Simulation summary

Crystal  Space group  Functional  V/N [Å3/atom]
RbGaBiH  P3m1  optB88-vdW  28.3